First-principles data

LiAuCl2 [R-3m]
functional: r2SCAN+D3(BJ)
remark: doubtful
m_h* (harmonic average over directions): 2.409 m_e